Computed values

When K2AgNbS4 (Fddd) is calculated with an optimally tuned hybrid (PBE-based), the short-range HFX fraction αSR (tuned) is 26.8 % and the spread of the Wannier function used for tuning is 2.23 Å².
We ran GGA-PBEsol on InAuHo (P6̄2m, #189) and found that its K0 is 98 GPa.
When InMg₂AgTe₄ (I4̄2m, #121) is calculated with r²SCAN, the calculated density is 4.78 g/cm^3, the signed distance to the hull of all other phases (positive above) is 8 meV/atom and the crystal binding energy relative to isolated atoms is 2.93 eV/atom.
When ScAlN2 (Pmc21) is calculated with G₀W₀@r2SCAN, the bandgap calculated with G0W0 is 4.50 eV.
We ran r²SCAN on RbIrS2 (R-3m) and found that its volume per atom is 21.1 Å³ per atom.
We ran the study of doping limits (r2SCAN, against HSE06's band edges) on Ta₃PrO₉ (P2₁/m, #11) and found that its depth of the n-type pinning level below the bottom of the conduction band is 0.06 eV and its lowest Fermi level attainable by p-type doping, referenced to the VBM is 2.16 eV.
We ran r²SCAN on Sn₂RuLa (Cmcm, #63) and found that its energy cost of the most favourable interchange of two atoms of different species is 2.08 eV.
When a (001)-oriented Zn₂BO₄H surface (P2₁, #4) is calculated with DD-RSH-CAM, as a correction to r2SCAN+rVV10 (remark: about 1.3 eV less on a face of like energy), the depth of the DD-RSH-CAM conduction band minimum below the vacuum level is 2.18 eV and the DD-RSH-CAM ionization potential of the most stable surface is 9.77 eV.
When Y₁₅TiO₃₂ (Cm, #8) is calculated with r²SCAN, the volume per atom is 12.7 Å³ per atom.
When rock salt niobium monocarbide (Fm3̄m, #225) (NSP calculation) is calculated with r²SCAN, the calculated density is 7.74 g/cm^3, the crystal binding energy relative to isolated atoms is 7.66 eV/atom and the density of states at the Fermi level is 0.35 per eV per atom. In the lab, NbC (Fm-3m) shows a cohesive energy of 384 kcal/mol. In the lab, NbC (cubic, Fm-3m) shows a density of 7.82 g/cm³ (theoretical (fully dense)).
We ran HSE on GaMg₂AgS₄ (Pmn2₁, #31) and found that its computed VBM–CBM gap is 3.42 eV.
We ran r²SCAN on the (112) surface of RhCuBe2 (P4/mmm) and found that its γ_surf is 2.34 J/m^2.
We ran r²SCAN on NbHf₄N₄ (I4/m, #87) and found that its elongation of the crystal's equilibrium form is 1, its degree of flatness of the equilibrium particle shape is 1.045, its area fraction of the dominant facet family in the Wulff shape is 62 %, its mean surface energy of the equilibrium morphology is 1.85 J/m^2, its energy of formation of a 5 nm nanocrystal is -1.446 eV/atom and its Wulff shape sphericity Ψ is 0.83.
We ran HSE on BaBePO₄F (Cc, #9) and found that its computed smallest valence-to-conduction band separation at the same k-point is 8.46 eV.
When BeCd₂O₃ (Cmc2₁, #36) is calculated with r²SCAN, the G-modulus is 42 GPa and the Young's modulus is 115 GPa.
We ran HSE on silver vanadium phosphorus oxide (C2/m, #12) and found that its computed smallest valence-to-conduction band separation at the same k-point is 3.54 eV, its calculated density is 5.17 g/cm^3 and its signed distance to the hull of all other phases (positive above) is 2 meV/atom.
We ran r²SCAN on Ga₈MnV (Pm3̄m, #221) and found that its calculated density is 6.14 g/cm^3, its signed distance to the hull of all other phases (positive above) is 12 meV/atom, its crystal binding energy relative to isolated atoms is 3.23 eV/atom and its density of states at the Fermi level is 0.11 per eV per atom.
We ran r2SCAN+rVV10 on SiSe (Pmma) (element: Se) and found that its Se vacancy formation energy E_vac at the surface is 2.20 eV.
When ordered Mg₀.₂₅Hg₀.₇₅Se (P4̄3m, #215) is calculated with HSE, the computed VBM–CBM gap is 0.72 eV.
When SrIr2O6 (P-31m) is calculated with r²SCAN, the volume per atom is 14.1 Å³ per atom.
We ran r²SCAN on ScBiCa₂O₆ (P2₁/c, #14) and found that its K0 is 146 GPa.
When Ba4SrO5 (I4/m) is calculated with HSE, the computed smallest valence-to-conduction band separation at the same k-point is 3.49 eV.
When the (10-10) surface of NiPdSi (P-62m) (no spin) is calculated with r²SCAN, the γ_surf is 1.90 J/m^2.
When a (001)-oriented GaNi₂Y₂ surface (Immm, #71) is calculated with r²SCAN (remark: on (001), with the saddle 0.59 eV below the gas), the DFT-r2SCAN reaction barrier for N₂ dissociation starting from the free molecule and clean surface is 0.00 eV.